First-principles data

## MgHgCd2S4 (space group I-42m)
r2SCANh results
volume: 24.7 Å³/atom

## monoclinic CdZn2Te3 (space group Cc, no. 9)
r²SCAN results
lattice thermal conductivity along a at 300 K by the Boltzmann equation in r2SCAN: 6.18 W/(m K)
lattice thermal conductivity along b at 300 K by the Boltzmann equation in r2SCAN: 5.60 W/(m K)
lattice thermal conductivity along c at 300 K by the Boltzmann equation in r2SCAN: 5.98 W/(m K)
free path beyond which half of the heat is carried at 300 K by the Boltzmann equation in r2SCAN: 171.4 nm
mean lattice thermal conductivity with one isotope of each element at 300 K by the Boltzmann equation in r2SCAN: 6.05 W/(m K)
share of the heat-carrying phonons' scattering that is by four-phonon collisions at 300 K by the Boltzmann equation in r2SCAN: 16.7 %